Compound, Functional, Ti–N bond distance in the adsorbate [Å]
adsorbed Ti(HBr)NBr on N/Ti-terminated TiN(100), rev-vdW-DF2, 1.72